Simulation summary

LDA gives BaLaFe2O6 (barium lanthanum iron oxide) (Fm-3m, #225) a density of states within about 0.4 eV of the Fermi level of 0.354 states/eV per atom, a spin polarisation near the Fermi level of -51.21 %, a shear modulus (Hill average) of 110.6 GPa, a Young's modulus (Hill average) of 279.7 GPa, a largest spin moment on one atom of 2.419 μB and a Poisson's ratio (Hill average) of 0.265.

PET-MAD-S 1.6+D3(BJ) (machine-learned potential) gives Ga2TeSe (R3m) a volume of 27.1 Å³/atom.

r²SCAN+rVV10 predicts that KSbS2(001) surface (C2/c, #15) (8.9 Å film) has an ionization energy of 4.85 eV.

PBE+D3(BJ) gives ordered W0.25Mo0.75Te1.75S0.25 (Pm, #6) a volume of 23.6 Å³/atom.

PBEsol predicts that Sr2ZnTeO6 (Fm-3m, #225) (remark: doubtful) has a mean electronic relative permittivity of 4.391 and a long-wavelength refractive index (mean over directions) of 2.096.

PBEsol predicts that HgMg2SeTe2(100) surface (Imm2, #44) (9.0 Å film) has an ionization energy of 5.49 eV.

r2SCAN predicts that neutral interstitial copper (Cu_i) in B1 RbH (32-atom cell, H-rich) has a formation energy of 2.07 eV.

PBE gives HfSiZrTiO8 (Pmm2, #25) a volume of 17.9 Å³/atom.

PET-MAD-S 1.6+D3(BJ) (machine-learned potential) gives a sheet of Janus SnSSe (P3m1) (3 layers) a cleavage energy of 0.32 J/m2.

r2SCAN predicts that the (111) surface of Cu-Ru compound CuRu3 (Pm-3m, #221) (4.3 Å film) (remark: doubtful) has a work function of 5.21 eV.

LDA predicts that a slab model of the (0001) surface of In (about 14 Å thick) has a work function of 4.07 eV.

WC gives Hg7S2Te5 (Cm, #8) (remark: doubtful: it includes the strain energy of another functional's geometry) a formation energy of -0.11 eV/atom.

PBEsol predicts that ordered Hf0.5Zr0.5GeO4 (I-4, #82) has a lattice constant a of 4.871 Å and a lattice constant c of 10.50 Å.

r2SCAN predicts that a 2D form of ordered In0.5Ga0.5Se (P3m1, #156) (2 layers) has a theoretical band gap of 1.47 eV.

HSE06@PBE predicts that Be3Zn3S4Se2(010) surface (Cm, #8) (16.8 Å film) has a theoretical band gap of 3.73 eV.

PBE+SOC gives PbSn2SSe2 (P-3m1, #164) (remark: doubtful: the gap is so narrow that the bands may be inverted) a mean electron effective mass of 0.10 m_e.

BLYP predicts that Al substituting for Si in NbSiC2 (R3m) (25% Al) has a density of states within about 0.4 eV of the Fermi level of 0.367 states/eV per atom.

HSE06@PBE predicts that the (010) surface of Ga3AlP3As (Cm) (7.9 Å film) has an ionization energy of 5.79 eV.

PBE predicts that a slab model of the (100) surface of Ti2WSi6 (titanium tungsten silicide) (about 8 Å thick ({001} on the underlying tetragonal axes), with Al for the outermost Si) has a density of states within about 0.2 eV of the Fermi level of 0.334 states/eV per atom.

vdW-DF-cx gives a neutral native hafnium interstitial (Hf_i) in ordered Hf0.25Zr0.25Ti0.5Si2 (Cm, #8) (24-atom cell) (remark: doubtful: a label or description may not fit the structure that was computed) a density of states within about 0.4 eV of the Fermi level of 0.443 states/eV per atom.

r2SCAN predicts that a 2D form of NbW3S8 (niobium tungsten sulfide) (Cm, #8) (2 layers) has a density of states within about 0.2 eV of the Fermi level of 0.294 states/eV per atom.

PET-OMat-S (machine-learned potential) predicts that ScHfCo2 (Fm-3m) has a volume of 15.5 Å³/atom.

MACE-MPA-0 (machine-learned potential) predicts that ordered LuHg0.5Cd0.5 (I4/mmm, #139) has a volume of 24.5 Å³/atom.

r2SCAN gives the (100) surface of SrSnP (P4/nmm) (8.6 Å film) (remark: doubtful: the k-mesh, or the interpolation on it, may be too coarse) a density of states within about 0.2 eV of the Fermi level of 0.307 states/eV per atom.

r2SCAN predicts that Pd6SiGe2 (P-6, #174) has a density of states within about 0.4 eV of the Fermi level of 0.206 states/eV per atom.

PBEsol gives the (100) surface of Nb-Mo compound NbMo5 (P2/m, #10) (11.0 Å film) (remark: doubtful: it includes the strain energy of another functional's geometry) a surface energy of 3.52 J/m2.

revPBE predicts that SnSi2Ge3(11-20) surface (P3m1, #156) (6.1 Å film, hydrogen-capped) has a theoretical band gap of 1.65 eV.

PBE gives HfZr2CN2(010) surface (Imm2, #44) (4.6 Å film) a density of states within about 0.2 eV of the Fermi level of 0.464 states/eV per atom.

SCAN gives orthorhombic AgInS2(010) surface (16.3 Å film) an electron affinity of 4.75 eV.

HSE06@PBE gives a slab model of the (110) surface of LiAlF4 (lithium aluminum fluoride) (about 9 Å thick, with H for the outermost F) an ionization energy of 8.64 eV.

PBEsol gives a neutral lithium vacancy (V_Li) (site 1 of 2) in ordered Li2CdSi0.5Ge0.5O4 (Pm, #6) (32-atom cell) a mean outward shift of the defect site's first shell of neighbours of 0.151 Å and a largest shift of a host atom of 0.228 Å.

rev-vdW-DF2 gives N substituting for C in rhombohedral graphite (C) (R-3m) (2% N) a theoretical gap between filled and empty levels of 0.000 eV.